Task: estimate the one-shot HSE06 on r2SCAN+rVV10 orbitals and geometries result for a Pca2_1 Hf0.5Zr0.5O2 (011) slab in vacuum (4 cation layers) (adsorbate-free, polar along c, Hf and Zr ordered in alternate layers) (remark: not checked against measurements; includes the effect of the field from its faces' net charge; it may have no barrier to the lower form; only metastable).
Answer: surface excess energy per unit area relative to the parent crystal, averaged over both sides 1.646 J/m^2 and ΔE vs. bulk monoclinic (P21/c) 1028.6 meV per cation